Simulation summary

[HSE06 + spin-orbit coupling] Al0.9375Ga0.0625P0.75Sb0.25/AlP on Al0.9375Ga0.0625P0.75Sb0.25(110): barrier height for electrons going from Al0.9375Ga0.0625P0.75Sb0.25 to AlP = -0.0829 eV, barrier height for holes going from Al0.9375Ga0.0625P0.75Sb0.25 to AlP = 0.606 eV, computed Eg(Al0.9375Ga0.0625P0.75Sb0.25) = 1.53 eV, computed Eg(AlP) = 2.06 eV
[HSE06 + spin-orbit coupling] junction between MgSe and MgS (substrate: CdS0.965Se0.035(001)): barrier height for electrons going from MgSe to MgS = 0.178 eV, barrier height for holes going from MgSe to MgS = 0.585 eV, computed Eg(MgSe) = 3.53 eV, computed Eg(MgS) = 4.29 eV
[r²SCAN+rVV10] cubic Cu3NbS4(110) with a hexagonal MoS2(0001) overlayer: shortest distance across the interface = 2.20 Å
[HSE06 + spin-orbit coupling] In0.4375Ga0.5625As/In0.125Ga0.875As on In0.125Al0.875As(001): barrier height for electrons going from In0.4375Ga0.5625As to In0.125Ga0.875As = 0.174 eV, barrier height for holes going from In0.4375Ga0.5625As to In0.125Ga0.875As = 0.0847 eV, computed Eg(In0.4375Ga0.5625As) = 0.764 eV, computed Eg(In0.125Ga0.875As) = 1.02 eV
[r²SCAN+rVV10 with HSE06 band edges] rhombohedral CdCl2(0001) on an orthorhombic InPO4(010) substrate: barrier height for holes going from CdCl2 to InPO4 = 1.06 eV, barrier height for electrons going from InPO4 to CdCl2 = 1.40 eV
[a dielectric-dependent hybrid + spin-orbit coupling] junction between β-Al0.25In0.5Ga1.25O3 and β-AlIn0.25Ga0.75O3 (substrate: β-Al0.75In0.5Ga0.75O3(−201)) (remark: this method failed a lab check: barrier for holes): barrier height for holes going from β-Al0.25In0.5Ga1.25O3 to β-AlIn0.25Ga0.75O3 = 0.393 eV
[r²SCAN+rVV10 with HSE06 band edges] I4/mmm SnF4(001) on P63mc CdBr2(0001) [4H polytype]: barrier height for holes going from SnF4 to CdBr2 = -4.68 eV, barrier height for electrons going from CdBr2 to SnF4 = -3.03 eV
[r²SCAN+rVV10 with HSE06 band edges] Rh(001) on a monazite-type LaPO4(010) substrate: n-type SBH = 4.06 eV
[DFT-r2SCAN] Zn2SiO5 (Imm2, #44): shear modulus G = 32 GPa, tensile modulus = 87 GPa
[r²SCAN+rVV10] monoclinic BiScO3(010) with a rock-salt CdO(100) overlayer: shortest distance across the interface = 2.18 Å
[r²SCAN+rVV10] orthorhombic GeSe(100) with a cubic RuAl(110) overlayer: shortest distance across the interface = 2.36 Å, interface dipole Δ = 0.770 eV
[r²SCAN+rVV10 with HSE06 band edges] cubic NaF(100) on a cubic AlP(110) substrate: barrier height for holes going from NaF to AlP = -4.83 eV, barrier height for electrons going from AlP to NaF = 1.74 eV